Calculations on aqueous-phase Si–N bond breaking by H2SO4 in silicon nitride modeled by the SiF3-N(SiH3)2 cluster (3 extra explicit H2O, [preassociated etchant] = 1 M, associative mechanism) with ωB97M-V/SMD//B3LYP-D4 (remark: this method missed its lab check; no saddle was found, so a constrained structure stands in for it) yield a ΔE_elec of TS1 (Si-O formation) vs. separated reactants of -6.8 kJ/mol.

Calculations on Si–Cl bond cleavage in SiH3-Cl by F⁻ in aqueous solution (3 additional explicit water molecules, 1 M etchant, associative mechanism) with ωB97M-V/SMD//B3LYP-D4 (remark: this method missed its lab check; no saddle was found, so a constrained structure stands in for it) yield a ΔE_elec of TS1 (Si-F formation) vs. separated reactants of -17.9 kJ/mol and an electronic energy change from the isolated reactants to transition state 2 (Si-Cl bond dissociation) of -67.9 kJ/mol.

Calculations on the cleavage of the In–As bond by H2SO4 in water for the In(OH)2(H2O)-AsH2 cluster model of InAs (3 additional explicit water molecules, 1 M preassociated etchant, incoming ligand binds to the metal first) with ωB97M-V/SMD//B3LYP-D4 (remark: this method missed its lab check; a structure keeps a stray imaginary mode; includes the metal's uptake of water; the metal may hold too few waters) yield a ΔE_elec of TS1 (In-O formation) vs. separated reactants of -135.2 kJ/mol.

Calculations on the aqueous cleavage of the Ge-H bond of GeH(GeH3)2-H (a cluster model of germanium) by OH⁻ with N(CH3)4⁺ (direct mechanism with no adduct intermediate, 3 additional explicit waters, preformed etchant complex at 1 mol/L) with ωB97M-V/SMD//B3LYP-D4 (remark: this method missed its lab check; no saddle was found, so a constrained structure stands in for it) yield an electronic energy of the first transition state relative to the separated reactants (Ge-O forms and Ge-H breaks) of 64.5 kJ/mol.

With ωB97M-V/SMD//B3LYP-D4, we obtain for the aqueous oxidation of the Si-H bond of Si(OSiH3)2(SiH3)-H (a cluster model of silicon's native oxide) by HO2⁻ (reactants plus 3 explicit H2O, etchant conc. 1 M, multistep oxidative route) (remark: this method missed its lab check; no saddle was found, so a constrained structure stands in for it) a ΔE_elec of TS1 (Si-O formation) vs. separated reactants of -29.4 kJ/mol.

Calculations on the reaction of F⁻ with the Si(SiH3)3–Cl cluster model of halogen-etched Si that breaks the Si–Cl bond in water (3 additional explicit water molecules, 1 M etchant, associative mechanism) with ωB97M-V/SMD//B3LYP-D4 (remark: this method missed its lab check; no saddle was found, so a constrained structure stands in for it) yield a ΔE_elec of TS1 (Si-F formation) vs. separated reactants of -31.0 kJ/mol and an electronic energy change from the isolated reactants to transition state 2 (Si-Cl bond dissociation) of -38.7 kJ/mol.

With ωB97M-V/SMD//B3LYP-D4, we obtain for the aqueous cleavage of the Ge-Ge bond of GeH2(GeH3)-GeH3 (a cluster model of germanium) by F⁻ with NH4⁺ (direct mechanism with no adduct intermediate, 3 additional explicit waters, preformed etchant complex at 1 mol/L) (remark: this method missed its lab check; no saddle was found, so a constrained structure stands in for it) an electronic energy of the first transition state relative to the separated reactants (Ge-F forms and Ge-Ge breaks) of 91.4 kJ/mol and a ΔEel(TS2, Ge–O formation) vs. separated reactants of 93.5 kJ/mol.

With ωB97M-V/SMD//B3LYP-D4, we obtain for SiH3-Cl + H3O⁺(aq) (acid hydrolysis, Si–Cl cleavage) (3 additional explicit water molecules, 1 M etchant, associative mechanism) (remark: this method missed its lab check; no saddle was found, so a constrained structure stands in for it; probably too high, as the hydronium must stay beside the bond) a ΔE_elec of TS1 (Si-O formation) vs. separated reactants of -1.5 kJ/mol.

Calculations on the aqueous cleavage of the Ge-Si bond of Ge(OSiH3)(SiH3)2-SiH3 (a cluster model of SiGe under its native oxide) by F⁻ (3 additional explicit water molecules, 1 M etchant, associative mechanism) with ωB97M-V/SMD//B3LYP-D4 (remark: this method missed its lab check; no saddle was found, so a constrained structure stands in for it) yield a ΔE_elec of TS1 (Ge-F formation) vs. separated reactants of -18.6 kJ/mol.

Calculations on the aqueous cleavage of the Si-O bond of SiF3-OSi(OH)F2 (a cluster model of SiO2) by H3PO4 (3 further explicit waters, etchant at 1 mol/L, associative path) with ωB97M-V/SMD//B3LYP-D4 (remark: this method missed its lab check; the vibrations don't confirm a saddle) yield an electronic energy of TS1 (Si–O bond formation and H transfer) relative to the separated reactants of -44.5 kJ/mol.

Calculations on the aqueous cleavage of the Si-O bond of SiF3-OSiF3 (a cluster model of SiO2) by OH⁻ (3 further explicit waters, etchant at 1 mol/L, associative path) with ωB97M-V/SMD//B3LYP-D4 (remark: this method missed its lab check; no saddle was found, so a constrained structure stands in for it) yield a ΔE_elec of TS1 (Si-O formation) vs. separated reactants of -26.9 kJ/mol.

With ωB97M-V/SMD//B3LYP-D4, we obtain for F⁻-induced Ge-Ge bond breaking in GeH2(OH)-GeH3 (a germanium cluster model) in water (3 additional explicit water molecules, 1 M etchant, associative mechanism) (remark: this method missed its lab check; no saddle was found, so a constrained structure stands in for it) a ΔE_elec of TS1 (Ge-F formation) vs. separated reactants of 31.3 kJ/mol and a TS3 electronic energy referenced to the free reactants (Ge-O bond-forming step) of 49.1 kJ/mol.